Calculations on YSc2AlN4 in P2/m with DFT (PBEsol) (remark: doubtful: it includes the strain energy of another functional's geometry) yield an enthalpy of mixing ΔH_mix from the Cmmm end members YSc3N4 and YAl3N4 of 74.97 meV per atom.